Janus SnSSe, +1% biaxial strain parallel to (0001) / SevenNet-l3i5+D3(BJ) (machine-learned potential) / strain-induced change in total energy: 1.778 meV per atom / average of the two in-plane principal stresses (tension taken as positive): 1.131 GPa
GaBP2 (P3m1), -2% biaxial strain parallel to (0001) / SevenNet-l3i5 (machine-learned potential) / strain-induced change in total energy: 6.816 meV per atom / average of the two in-plane principal stresses (tension taken as positive): -3.468 GPa
Zn2STe (R3m), +1.5% biaxial strain in the (0001) plane / PBE+D3(BJ) / strain-induced change in total energy: 3.301 meV per atom / average of the two in-plane principal stresses (tension taken as positive): 1.682 GPa
cubic HgF2, -1.6% axial strain in the [111] direction / MACE-MPA-0 (machine-learned potential) / strain-induced change in total energy: 0.194 meV per atom / uniaxial stress (tension positive): -0.249 GPa
zinc-blende CdS (F-43m), +2.4% biaxial strain in the (001) plane, other dimensions held / PET-OMAD-S (machine-learned potential) / strain-induced change in total energy: 10.71 meV per atom / average of the two in-plane principal stresses (tension taken as positive): 2.742 GPa
TiP-type ZrAs (P63/mmc), +3.6% biaxial strain parallel to (0001) / MACE-MPA-0 (machine-learned potential) / strain-induced change in total energy: 24.48 meV per atom / average of the two in-plane principal stresses (tension taken as positive): 5.051 GPa
cubic BN, -2% biaxial strain parallel to (111) / PET-OMat-S (machine-learned potential) / strain-induced change in total energy: 15.59 meV per atom / average of the two in-plane principal stresses (tension taken as positive): -21.85 GPa
Cu (Fm-3m), +2.25% biaxial strain in the (001) plane, other dimensions held / GFN1-xTB (tight binding) / strain-induced change in total energy: 6.375 meV per atom / average of the two in-plane principal stresses (tension taken as positive): 3.007 GPa
ZnTe, +1% axial strain in the [111] direction / PET-MAD-S 1.6 (machine-learned potential) / strain-induced change in total energy: 0.778 meV per atom / uniaxial stress (tension positive): 0.826 GPa
2H-SiC, +1.5% biaxial strain parallel to (0001) / EDIP (force field) / strain-induced change in total energy: 7.193 meV per atom / average of the two in-plane principal stresses (tension taken as positive): 7.303 GPa
AlBAs2 (R3m), +1.6% biaxial (0001) strain at constant perpendicular cell length / PBEsol / strain-induced change in total energy: 5.744 meV per atom / average of the two in-plane principal stresses (tension taken as positive): 3.107 GPa
zinc-blende BP (F-43m), -3% uniaxial strain along [111], other dimensions held / GFN1-xTB (tight binding) / strain-induced change in total energy: 13.23 meV per atom / uniaxial stress (tension positive): -12.11 GPa
rock-salt PbSe (Fm-3m), -1.5% biaxial (111) strain at constant perpendicular cell length / PBEsol / strain-induced change in total energy: 4.963 meV per atom / average of the two in-plane principal stresses (tension taken as positive): -1.780 GPa
Ga3Ni2 (P-3m1), +2% biaxial (0001) strain at constant perpendicular cell length / PBEsol (remark: doubtful) / strain-induced change in total energy: 10.61 meV per atom
CsCl-type AlCo, -1% biaxial strain parallel to (001) / PET-OMAD-S (machine-learned potential) / strain-induced change in total energy: 2.107 meV per atom / average of the two in-plane principal stresses (tension taken as positive): -2.934 GPa
GaAs, +2.25% shear, axes [110] and [001] / PET-OMat-S+D3(BJ) (machine-learned potential) / strain-induced change in total energy: 1.953 meV per atom / shear stress τ: 1.174 GPa
ZnO, +2.25% biaxial (0001) strain at constant perpendicular cell length / PET-OMat-S+D3(BJ) (machine-learned potential) / strain-induced change in total energy: 10.95 meV per atom / average of the two in-plane principal stresses (tension taken as positive): 6.237 GPa
CuAu-ordered AlGaN2, +1% biaxial (001) strain at constant perpendicular cell length / PET-MAD-S 1.6 (machine-learned potential) / strain-induced change in total energy: 2.967 meV per atom / average of the two in-plane principal stresses (tension taken as positive): 4.280 GPa
Ca3PCl3 (Pm-3m), -3% biaxial strain in the (001) plane / PET-MAD-S 1.6+D3(BJ) (machine-learned potential) / strain-induced change in total energy: 18.40 meV per atom / average of the two in-plane principal stresses (tension taken as positive): -4.153 GPa
HfSiC2 (P3m1), +3% uniaxial strain along [1-100], other dimensions held / rSCAN / strain-induced change in total energy: 10.17 meV per atom / uniaxial stress (tension positive): 8.271 GPa
half-Heusler ScNiSb (F-43m), +2.25% biaxial strain in the (001) plane / PBEsol / strain-induced change in total energy: 13.04 meV per atom / average of the two in-plane principal stresses (tension taken as positive): 4.982 GPa
Na2O (Fm-3m), -2% axial strain in the [001] direction / PBEsol / strain-induced change in total energy: 1.839 meV per atom / uniaxial stress (tension positive): -2.049 GPa
AlAs, +0.8% biaxial strain parallel to (111) / GFN1-xTB (tight binding) / strain-induced change in total energy: 1.013 meV per atom / average of the two in-plane principal stresses (tension taken as positive): 0.965 GPa
B2NP (P-4m2), -0.5% biaxial strain parallel to (001) / PET-MAD-S 1.6+D3(BJ) (machine-learned potential) / strain-induced change in total energy: 0.634 meV per atom / average of the two in-plane principal stresses (tension taken as positive): -2.391 GPa